compound & space group & method & remark & result \\
\hline
CuInAl$_{3}$GaS$_{8}$ & R3m, no. 160 & SevenNet-0 (machine-learned potential) & - & elastic constant C44 23.69 GPa; Poisson's ratio (Hill average) 0.342; longitudinal speed of sound in a polycrystal 5.733 km/s; transverse speed of sound in a polycrystal 2.810 km/s; elastic Debye temperature 352.7 K \\
MgCd$_{3}$Zn$_{2}$O$_{6}$ & P3m1, no. 156 & PET-MAD-S 1.6 (machine-learned potential) & - & elastic constant C44 18.05 GPa; Poisson's ratio (Hill average) 0.403; longitudinal speed of sound in a polycrystal 5.035 km/s; transverse speed of sound in a polycrystal 2.031 km/s; elastic Debye temperature 284.7 K \\
PdNiIn$_{2}$ & Fm-3m, no. 225 & BEEF-vdW & - & elastic constant C44 45.00 GPa; Poisson's ratio (Hill average) 0.373; longitudinal speed of sound in a polycrystal 3.856 km/s; transverse speed of sound in a polycrystal 1.737 km/s; elastic Debye temperature 225.3 K \\
Na$_{2}$InSbI$_{6}$ & R3, no. 146 & PET-OMAD-S (machine-learned potential) & - & elastic constant C44 6.33 GPa; Poisson's ratio (Hill average) 0.370; longitudinal speed of sound in a polycrystal 2.099 km/s; transverse speed of sound in a polycrystal 0.954 km/s; elastic Debye temperature 93.75 K \\
Sr$_{3}$Sc$_{4}$O$_{9}$ & R-3m, no. 166 & SevenNet-0 (machine-learned potential) & - & elastic constant C44 40.77 GPa; highest zone-centre vibration of the computed cell 736.8 cm⁻¹; Poisson's ratio (Hill average) 0.289; longitudinal speed of sound in a polycrystal 6.826 km/s; transverse speed of sound in a polycrystal 3.716 km/s; elastic Debye temperature 510.2 K \\
GaAl$_{6}$N$_{3}$P$_{4}$ & R3m, no. 160 & PET-MAD-S 1.6 (machine-learned potential) & - & elastic constant C44 55.79 GPa; Poisson's ratio (Hill average) 0.262; Vickers hardness (empirical estimate) 9.126 GPa; longitudinal speed of sound in a polycrystal 7.954 km/s; transverse speed of sound in a polycrystal 4.518 km/s; elastic Debye temperature 594.4 K \\
YAgOTe & R-3m & MACE-MPA-0 (machine-learned potential) & - & elastic constant C44 43.43 GPa; Poisson's ratio (Hill average) 0.320; longitudinal speed of sound in a polycrystal 3.926 km/s; transverse speed of sound in a polycrystal 2.019 km/s; elastic Debye temperature 242.9 K \\
SrRuSn3 & I4mm & PET-OMat-S (machine-learned potential) & doubtful: the cell is unstable against strain in DFT & elastic constant C44 14.72 GPa; Poisson's ratio (Hill average) 0.367; longitudinal speed of sound in a polycrystal 3.488 km/s; transverse speed of sound in a polycrystal 1.597 km/s; elastic Debye temperature 179.3 K \\
Li5CuO2Te & P4/mmm & PET-MAD-S 1.6 (machine-learned potential) & - & elastic constant C44 16.50 GPa; Poisson's ratio (Hill average) 0.293; longitudinal speed of sound in a polycrystal 4.757 km/s; transverse speed of sound in a polycrystal 2.572 km/s; elastic Debye temperature 351.1 K \\
La2TiInO6 & R-3 & PBEsol & - & elastic constant C44 45.98 GPa; largest spin moment on one atom 0.573 μB; Poisson's ratio (Hill average) 0.358; longitudinal speed of sound in a polycrystal 5.730 km/s; transverse speed of sound in a polycrystal 2.696 km/s; elastic Debye temperature 384.3 K \\
Sc$_{3}$PdGa$_{3}$Ge$_{2}$ & P-62m, no. 189 & SevenNet-0 (machine-learned potential) & - & elastic constant C44 27.83 GPa; Poisson's ratio (Hill average) 0.383; longitudinal speed of sound in a polycrystal 4.398 km/s; transverse speed of sound in a polycrystal 1.914 km/s; elastic Debye temperature 247.2 K \\
ordered GaP$_{0.25}$As$_{0.5}$Sb$_{0.25}$ & I-4, no. 82 & GFN1-xTB (tight binding) & - & elastic constant C44 37.58 GPa; Poisson's ratio (Hill average) 0.287; Vickers hardness (empirical estimate) 4.448 GPa; longitudinal speed of sound in a polycrystal 4.499 km/s; transverse speed of sound in a polycrystal 2.457 km/s; elastic Debye temperature 280.0 K \\
MgTa$_{2}$C & R3m, no. 160 & MACE-MPA-0 (machine-learned potential) & - & elastic constant C44 39.86 GPa; Poisson's ratio (Hill average) 0.316; longitudinal speed of sound in a polycrystal 4.452 km/s; transverse speed of sound in a polycrystal 2.307 km/s; elastic Debye temperature 308.2 K \\
InBiTe2 & R3m & PET-OMAD-S (machine-learned potential) & - & elastic constant C44 22.25 GPa; Poisson's ratio (Hill average) 0.322; longitudinal speed of sound in a polycrystal 2.447 km/s; transverse speed of sound in a polycrystal 1.254 km/s; elastic Debye temperature 130.7 K \\
Zr$_{4}$C$_{3}$N & P4/mmm, no. 123 & PET-MAD-S 1.6 (machine-learned potential) & - & elastic constant C44 140.8 GPa; Poisson's ratio (Hill average) 0.203; longitudinal speed of sound in a polycrystal 7.959 km/s; transverse speed of sound in a polycrystal 4.856 km/s; elastic Debye temperature 681.0 K \\
SrIn$_{2}$S$_{4}$ & I422, no. 97 & PET-MAD-S 1.6+D3(BJ) (machine-learned potential) & - & elastic constant C44 17.12 GPa; Poisson's ratio (Hill average) 0.265; longitudinal speed of sound in a polycrystal 3.963 km/s; transverse speed of sound in a polycrystal 2.242 km/s; elastic Debye temperature 251.9 K \\